Calculated properties

Al₄IrRh₂La in R3̄m, no. 166 by DFT-r2SCAN (remark: metallic, and in good metals electrons carry most of the heat) -> Pugh ratio (K/G) 1.70, P-wave velocity VP 5.26 km s⁻¹, speed of sound (transverse waves) 3.02 km s⁻¹, average sound velocity 3.35 km s⁻¹, ΘD 384 K, minimum lattice thermal conductivity 0.93 W/mK
CdLi₂Ge in Fm3̄m, no. 225 by DFT-r2SCAN (remark: metallic, and in good metals electrons carry most of the heat) -> Pugh ratio (K/G) 2.66, P-wave velocity VP 3.65 km s⁻¹, speed of sound (transverse waves) 1.83 km s⁻¹, average sound velocity 2.05 km s⁻¹, ΘD 241 K, minimum lattice thermal conductivity 0.63 W/mK
ZnCoPO₅H in P1̄, no. 2 by r2SCAN+U -> Pugh ratio (K/G) 1.89, P-wave velocity VP 5.21 km s⁻¹, speed of sound (transverse waves) 2.90 km s⁻¹, average sound velocity 3.23 km s⁻¹, ΘD 423 K, minimum lattice thermal conductivity 1.2 W/mK
Li2La2Ti3O10 in I4/mmm by DFT-r2SCAN -> Pugh ratio (K/G) 1.64, P-wave velocity VP 6.84 km s⁻¹, speed of sound (transverse waves) 3.97 km s⁻¹, average sound velocity 4.40 km s⁻¹, ΘD 581 K, minimum lattice thermal conductivity 1.6 W/mK
KAl₂(PO₄)₂F·4H₂O in Pba2, no. 32 by r2SCAN+rVV10 -> Pugh ratio (K/G) 1.61, P-wave velocity VP 6.65 km s⁻¹, speed of sound (transverse waves) 3.87 km s⁻¹, average sound velocity 4.30 km s⁻¹, ΘD 605 K, minimum lattice thermal conductivity 1.8 W/mK
AuMg₄Sr in Pmma, no. 51 by DFT-r2SCAN (remark: metallic, and in good metals electrons carry most of the heat) -> Pugh ratio (K/G) 1.74, P-wave velocity VP 4.06 km s⁻¹, speed of sound (transverse waves) 2.32 km s⁻¹, average sound velocity 2.57 km s⁻¹, ΘD 260 K, minimum lattice thermal conductivity 0.56 W/mK
CaBi2TeO8 in Cmmm by DFT-r2SCAN (remark: metallic, and in good metals electrons carry most of the heat) -> Pugh ratio (K/G) 2.34, P-wave velocity VP 5.53 km s⁻¹, speed of sound (transverse waves) 2.89 km s⁻¹, average sound velocity 3.23 km s⁻¹, ΘD 397 K, minimum lattice thermal conductivity 1.1 W/mK
GaCoLaN in P4/nmm, no. 129 by DFT-r2SCAN (remark: metallic, and in good metals electrons carry most of the heat) -> Pugh ratio (K/G) 2.23, P-wave velocity VP 5.17 km s⁻¹, speed of sound (transverse waves) 2.74 km s⁻¹, average sound velocity 3.06 km s⁻¹, ΘD 361 K, minimum lattice thermal conductivity 0.93 W/mK
Ga₆Mg₅ in Cmmm, no. 65 by DFT-r2SCAN (remark: metallic, and in good metals electrons carry most of the heat) -> Pugh ratio (K/G) 2.12, P-wave velocity VP 4.58 km s⁻¹, speed of sound (transverse waves) 2.46 km s⁻¹, average sound velocity 2.75 km s⁻¹, ΘD 303 K, minimum lattice thermal conductivity 0.73 W/mK
Zn₃CaGe₂ in C2/m, no. 12 by DFT-r2SCAN (remark: metallic, and in good metals electrons carry most of the heat) -> Pugh ratio (K/G) 2.88, P-wave velocity VP 4.08 km s⁻¹, speed of sound (transverse waves) 1.99 km s⁻¹, average sound velocity 2.23 km s⁻¹, ΘD 251 K, minimum lattice thermal conductivity 0.64 W/mK
SnIn₂Se in I4̄2d, no. 122 by r2SCAN+rVV10 -> Pugh ratio (K/G) 2.53, P-wave velocity VP 3.46 km s⁻¹, speed of sound (transverse waves) 1.76 km s⁻¹, average sound velocity 1.97 km s⁻¹, ΘD 184 K, minimum lattice thermal conductivity 0.38 W/mK
InCuTeO₆ in P4₂nm, no. 102 by DFT-r2SCAN -> Pugh ratio (K/G) 2.20, P-wave velocity VP 6.66 km s⁻¹, speed of sound (transverse waves) 3.54 km s⁻¹, average sound velocity 3.96 km s⁻¹, ΘD 525 K, minimum lattice thermal conductivity 1.5 W/mK
ReNCl4 in I4 by r2SCAN+rVV10 -> Pugh ratio (K/G) 1.45, P-wave velocity VP 2.78 km s⁻¹, speed of sound (transverse waves) 1.67 km s⁻¹, average sound velocity 1.84 km s⁻¹, ΘD 194 K, minimum lattice thermal conductivity 0.43 W/mK
ordered HfTa₀.₅Nb₀.₅Ge in Immm, no. 71 by DFT-r2SCAN (remark: metallic, and in good metals electrons carry most of the heat) -> Pugh ratio (K/G) 2.21, P-wave velocity VP 4.71 km s⁻¹, speed of sound (transverse waves) 2.50 km s⁻¹, average sound velocity 2.80 km s⁻¹, ΘD 317 K, minimum lattice thermal conductivity 0.78 W/mK
Rh₂NiTi in P4/mmm, no. 123 by DFT-r2SCAN (remark: metallic, and in good metals electrons carry most of the heat) -> Pugh ratio (K/G) 1.92, P-wave velocity VP 6.28 km s⁻¹, speed of sound (transverse waves) 3.48 km s⁻¹, average sound velocity 3.87 km s⁻¹, ΘD 489 K, minimum lattice thermal conductivity 1.3 W/mK
Cu₂Mg₂Ca₃As₄ in P3̄m1, no. 164 by DFT-r2SCAN -> Pugh ratio (K/G) 1.40, P-wave velocity VP 5.39 km s⁻¹, speed of sound (transverse waves) 3.26 km s⁻¹, average sound velocity 3.60 km s⁻¹, ΘD 387 K, minimum lattice thermal conductivity 0.86 W/mK
Sm3Co2Ge4 in C2/m by DFT-r2SCAN (remark: metallic, and in good metals electrons carry most of the heat) -> Pugh ratio (K/G) 1.64, P-wave velocity VP 4.55 km s⁻¹, speed of sound (transverse waves) 2.64 km s⁻¹, average sound velocity 2.93 km s⁻¹, ΘD 322 K, minimum lattice thermal conductivity 0.75 W/mK
Ce₂SeF₄ in R3̄m, no. 166 by r2SCAN+U -> Pugh ratio (K/G) 2.27, P-wave velocity VP 5.05 km s⁻¹, speed of sound (transverse waves) 2.66 km s⁻¹, average sound velocity 2.98 km s⁻¹, ΘD 349 K, minimum lattice thermal conductivity 0.89 W/mK
Mn₂ScYGe₂C in Cm, no. 8 by DFT-r2SCAN (remark: metallic, and in good metals electrons carry most of the heat) -> Pugh ratio (K/G) 1.63, P-wave velocity VP 5.54 km s⁻¹, speed of sound (transverse waves) 3.22 km s⁻¹, average sound velocity 3.57 km s⁻¹, ΘD 419 K, minimum lattice thermal conductivity 1.0 W/mK
SnIrCoTi in F4̄3m, no. 216 by DFT-r2SCAN -> Pugh ratio (K/G) 2.73, P-wave velocity VP 5.05 km s⁻¹, speed of sound (transverse waves) 2.50 km s⁻¹, average sound velocity 2.81 km s⁻¹, ΘD 338 K, minimum lattice thermal conductivity 0.91 W/mK
NbMn₂Sr₃O₉ in P3̄m1, no. 164 by r2SCAN+U -> Pugh ratio (K/G) 1.62, P-wave velocity VP 7.48 km s⁻¹, speed of sound (transverse waves) 4.36 km s⁻¹, average sound velocity 4.83 km s⁻¹, ΘD 629 K, minimum lattice thermal conductivity 1.7 W/mK
Hg2ZnO3 in Cmc21 by DFT-r2SCAN -> Pugh ratio (K/G) 12.4, P-wave velocity VP 3.61 km s⁻¹, speed of sound (transverse waves) 0.97 km s⁻¹, average sound velocity 1.11 km s⁻¹, ΘD 133 K, minimum lattice thermal conductivity 0.50 W/mK
In₄PtY₅ in P4/mmm, no. 123 by DFT-r2SCAN (remark: metallic, and in good metals electrons carry most of the heat) -> Pugh ratio (K/G) 2.39, P-wave velocity VP 3.86 km s⁻¹, speed of sound (transverse waves) 2.00 km s⁻¹, average sound velocity 2.24 km s⁻¹, ΘD 226 K, minimum lattice thermal conductivity 0.51 W/mK
Ga₂Au₄Zr in R3̄m, no. 166 by DFT-r2SCAN (remark: metallic, and in good metals electrons carry most of the heat) -> Pugh ratio (K/G) 4.45, P-wave velocity VP 3.45 km s⁻¹, speed of sound (transverse waves) 1.43 km s⁻¹, average sound velocity 1.62 km s⁻¹, ΘD 183 K, minimum lattice thermal conductivity 0.50 W/mK
WCl4 in P-1 by r2SCAN+U+rVV10 -> Pugh ratio (K/G) 1.80, P-wave velocity VP 2.66 km s⁻¹, speed of sound (transverse waves) 1.50 km s⁻¹, average sound velocity 1.67 km s⁻¹, ΘD 171 K, minimum lattice thermal conductivity 0.37 W/mK
Ca2RhIr3Si4 in P-4m2 by DFT-r2SCAN (remark: metallic, and in good metals electrons carry most of the heat) -> Pugh ratio (K/G) 3.15, P-wave velocity VP 5.13 km s⁻¹, speed of sound (transverse waves) 2.42 km s⁻¹, average sound velocity 2.72 km s⁻¹, ΘD 317 K, minimum lattice thermal conductivity 0.85 W/mK
magnesium ferrite in Cmcm, no. 63 by r2SCAN+U -> Pugh ratio (K/G) 2.31, P-wave velocity VP 7.86 km s⁻¹, speed of sound (transverse waves) 4.11 km s⁻¹, average sound velocity 4.60 km s⁻¹, ΘD 641 K, minimum lattice thermal conductivity 2.0 W/mK
Rh₉Fe₂Cr in P4/mmm, no. 123 by DFT-r2SCAN (remark: metallic, and in good metals electrons carry most of the heat) -> Pugh ratio (K/G) 1.88, P-wave velocity VP 6.08 km s⁻¹, speed of sound (transverse waves) 3.39 km s⁻¹, average sound velocity 3.77 km s⁻¹, ΘD 472 K, minimum lattice thermal conductivity 1.3 W/mK
Sn₃PtSr in I4mm, no. 107 by DFT-r2SCAN (remark: metallic, and in good metals electrons carry most of the heat) -> Pugh ratio (K/G) 3.15, P-wave velocity VP 3.52 km s⁻¹, speed of sound (transverse waves) 1.66 km s⁻¹, average sound velocity 1.87 km s⁻¹, ΘD 187 K, minimum lattice thermal conductivity 0.43 W/mK
Al₄SrSe₇ in Pmn2₁, no. 31 by r2SCAN+rVV10 -> Pugh ratio (K/G) 2.04, P-wave velocity VP 3.12 km s⁻¹, speed of sound (transverse waves) 1.70 km s⁻¹, average sound velocity 1.90 km s⁻¹, ΘD 190 K, minimum lattice thermal conductivity 0.41 W/mK
AlZn₄Ag₄ in I4/mmm, no. 139 by DFT-r2SCAN (remark: metallic, and in good metals electrons carry most of the heat) -> Pugh ratio (K/G) 3.33, P-wave velocity VP 4.16 km s⁻¹, speed of sound (transverse waves) 1.93 km s⁻¹, average sound velocity 2.17 km s⁻¹, ΘD 259 K, minimum lattice thermal conductivity 0.72 W/mK
Y₅CaS₆ in C2/m, no. 12 by DFT-r2SCAN (remark: metallic, and in good metals electrons carry most of the heat) -> Pugh ratio (K/G) 1.82, P-wave velocity VP 6.05 km s⁻¹, speed of sound (transverse waves) 3.41 km s⁻¹, average sound velocity 3.79 km s⁻¹, ΘD 407 K, minimum lattice thermal conductivity 0.93 W/mK